Q: What does r2SCAN give for tetragonal Sn$_2$Al$_2$Ba (0 0 1) (space group I4/mmm, no. 139)?
A: The work function is 1.8 eV.